Computed values

When aqueous [CeCl2(H2O)7]⁺ (capped square antiprismatic, doublet) is calculated with ωB97M-V/SMD//B3LYP-D4 with no outer waters, the minimum cerium–chlorine Wiberg bond index is 0.40, the maximum Ce–Cl bond order (Wiberg) is 0.48, the lowest Ce–OH2 Wiberg bond index is 0.28 and the highest Wiberg bond index (WBI) between Ce and a coordinated water molecule is 0.30.